Simulation summary

When InScB2N4 in #156 is calculated with HSE06, the computed band gap Eg is 2.4 eV.